DFT results

At the r2SCAN level, an In atom (bonded to 5 O; 3.49 Å from the defect) at an O vacancy holding one H (charge -1; as H on metal; the missing O was bonded to 2 In and 2 Zn; nearest metals Ga at 1.6 Å, In at 1.6 Å, Zn at 2.1 Å, Ga at 3.2 Å and Zn at 3.4 Å) in amorphous multicomponent oxide with In, Ga and Zn cations in a mole ratio of 3:1:1 (remark: not checked against measurements; a learned potential made the glass; it may ionize in a larger cell; metals trap two of the electrons, and in HSE06 such forms are almost never as stable as charge +1; without the cell's charged background, about 0.2 eV higher per unit of positive charge; with the core hole its sign may differ) shows an initial-state In 1s binding-energy shift (relative to its element's mean in the defect-free film) of -0.24 eV and an initial-state In 1s binding-energy shift (relative to the same atom without the defect) of -0.21 eV.